scandium- and tantalum-doped TiO<sub>2</sub> anatase (4 Sc and 4 Ta in place of titanium in 8 formula units), most stable arrangement identified, cell fully relaxed at 0 GPa by r²SCAN+rVV10 (remark: this method missed its lab check; these methods wrongly put other TiO2 phases below rutile) → E<sub>rel</sub> (rutile reference) 43.3 meV per formula unit
monoclinic ordered Sc<sub>0.125</sub>Al<sub>0.875</sub>N [Cm], cobalt interstitial, chemically ordered alloy by DFT-HSE06 (remark: a lower state may be missing; this method missed its lab check on levels) → zero-phonon line (ZPL) for electron capture at q = +2 3.43 eV, Franck-Condon shift d<sub>FC</sub> for capture of an electron by a center of charge +2 0.81 eV, average phonon energy ⟨ħω⟩ for electron trapping at a defect of charge +2 84 meV, Huang–Rhys factor (lower bound) for electron capture in the +2 charge state 9.6, classical NMP barrier (e⁻ capture, initial charge state +2) 2.11 eV, PL peak position for radiative electron capture by the +2 charge state 2.62 eV
W_Ga + H near the interface of amorphous Al<sub>2</sub>O<sub>3</sub> on amorphous InGa<sub>3</sub>Zn<sub>2</sub>O<sub>8</sub>, a-InGa<sub>3</sub>Zn<sub>2</sub>O<sub>8</sub> side of interface 1, d = 6.3 Å by DFT-r2SCAN (remark: one site in one model; includes a wider rearrangement of the stack; an unsure charge correction; not checked against measurements) → binding energy of H relative to a free H atom (positive if bound), charge state +3 before and after binding 3.89 eV, detachment energy of hydrogen as a free atom when the Fermi level lies at the valence band edge of amorphous InGa<sub>3</sub>Zn<sub>2</sub>O<sub>8</sub> 5.60 eV, binding energy with respect to atomic H (positive = exothermic binding) at E<sub>F</sub> = E<sub>V</sub> + E<sub>g</sub>/2 of amorphous InGa<sub>3</sub>Zn<sub>2</sub>O<sub>8</sub> 4.75 eV, dissociation energy for release of a free H atom, E<sub>F</sub> = E<sub>CBM</sub> of a-InGa<sub>3</sub>Zn<sub>2</sub>O<sub>8</sub> 3.59 eV
otherwise clean Si0.5Ge0.5(001)-2×1, strained to the lattice of Si (−2.0%), reaction SiCl2* → SiCl* + Cl* (decomposition of an adsorbed fragment; the group's Cl moves to a surface Ge atom that is bonded to its site) bridging neighbouring atoms of two dimers in one row (Si and Si), 2.36 nm² cell by rev-vdW-DF2//r²SCAN+rVV10 (remark: r2SCAN+rVV10 missed its lab check on barriers; one random arrangement of the alloy; the reference surface relaxed to a lower form) → activation barrier 0.66 eV, reverse activation energy 0.43 eV
hydroxylated wurtzite ZnO(0001) (5.6 bridging OH/nm²), band of the skeletal bend at Mo bonded to Cl and four O (mixed with the Zn-O stretch of OH bonded to Mo and Zn; the lower in wavenumber of 2 such; one mode per cell) at the reacting site after the step O-H* + MoO2Cl2 → O-MoO2Cl* + HCl, cell area 1.1 nm² by DFT-PBEsol (remark: such values missed their lab check in r2SCAN+rVV10; the slab has an unscreened polarization field; the product may have lower forms) → harm. freq. 347 1/cm
bilayer MoSSe with the S–S interface (Se–Mo–S/S–Mo–Se) and AbA BcB stacking, planes listed from the bottom, A/B/C for anions, vertical displacement field given as D/ε0, positive values point upward, atomic coordinates frozen by HSE06 on r²SCAN+rVV10 geometries (remark: not checked against measurements) → α<sub>⊥</sub>/(ε_0A) (electronic polarizability normalized by area A, slope of potential step vs. field) 10.60 Å
unsupported 6-cation-layer (001) slab cleaved from ferroelectric o-Hf<sub>0.5</sub>Zr<sub>0.5</sub>O<sub>2</sub> (Pca21), polar c axis, alternating Hf and Zr planes, 1 O per 26 Å² cell on each surface replaced by 2 Cl apiece, surfaces labeled by the as-cut polarization by r²SCAN+rVV10 (remark: not checked against measurements; the film left that phase as it relaxed, and what it became depends on the search) → cation layer 1–2 spacing change vs. bulk (layer 1 at the positive polar face) -6.5 %, cation layer 2–3 spacing change vs. bulk (layer 1 at the positive polar face) 11.8 %, cation layer 3–4 spacing change vs. bulk (layer 1 at the positive polar face) -8.6 %, cation layer 4–5 spacing change vs. bulk (layer 1 at the positive polar face) 11.9 %, cation layer 5–6 spacing change vs. bulk (layer 1 at the positive polar face) -7.8 %
H at an interstitial site in amorphous In-Ga-Zn oxide (In:Ga:Zn = 3:1:1 at. ratio) by HSE06 (relaxed in HSE06) (remark: a learned potential made the glass; not checked against measurements) → inter-site standard deviation of the lowest single-step proton migration barrier between O atoms, charge +1 0.23 eV
a-SiO<sub>2</sub> with an OH site density of 4.1 sites/nm², reaction Mo(CO)6 → Mo(CO)5* + CO at a full inhibitor layer of trimethoxy(phenyl)silane (bound by SiPh(OMe)3 + H* → SiC8H11O2* + CH4O; 2.1 per nm²), less one molecule per cell,, surface cell area 1.45 nm², p = 10 Pa by transition-state theory on HSE06-D3(BJ)//r²SCAN+rVV10 (remark: not checked against measurements; one patch of a glass that a learned potential made; the reference layer relaxed to a lower form; the slab has a lower form; with estimated vibrations) → activation energy for reaction out of the adsorbed state from the Arrhenius equation at 250 °C 1.32 eV, log10 of the rate constant from the adsorbed state in s⁻¹ at 250 °C -0.4, log10 k<sub>r</sub> (reverse reaction, k<sub>r</sub> in s⁻¹) at 250 °C 7.3, log10 k<sub>des</sub> (k<sub>des</sub> in s⁻¹) for the gaseous product at 250 °C 13.0, log10 of the reaction probability per surface collision at 250 °C -9.4
tetragonal CoPdP [P4/nmm], structure optimized with r2SCAN by r²SCAN + SOC + Boltzmann transport with a constant relaxation time (remark: the same calculation in r2SCAN missed its lab check on Hall coefficients for a constant mean free path; the mean Hall coefficient's sign depends on the scattering that is assumed) → ordinary R<sub>H</sub> (B ∥ a, B → 0, 295 K) 10.7 ×10⁻¹⁰ m³/C, ordinary weak-field Hall coefficient at 295 K with the field along the c axis (negative for electron-like carriers) -1.93 ×10⁻¹⁰ m³/C, direction-averaged initial slope dρ_H/dB of the ordinary Hall resistivity at 295 K (negative if electron-like) 6.47 ×10⁻¹⁰ m³/C
clean NiAl(110) slab, surface Al atom (bonded to 6 Ni and 3 Al, and to O of the adsorbate; 0.2 Å above the adsorbate-free surface's top heavy atom) beside intact adsorbed N2O, surface coverage 1.08 nm⁻² by RPBE ΔSCF on r²SCAN+rVV10 geometries (remark: its lab check passed, but had no case like this; at best metastable, as a reacted form is lower) → Al 2p3/2 core-level shift with respect to the substrate line 0.24 eV
interstitial O<sub>2</sub> molecule in a-InGaZnO of composition In:Ga:Zn = 10:1:1, site adjoining a void, optimized at q = 0 to O<sub>2</sub> of spin multiplicity 3, one O with a 2.64 Å bond to In, the other with no M–O bond, ε<sub>F</sub> at the CBM, chemical potential from O<sub>2</sub> gas by HISS (remark: a learned potential made the glass; not checked against measurements, and a related check on crystals missed; without dispersion; one site in one model) → formation energy at charge 0 1.32 eV, formation energy at charge -1 0.23 eV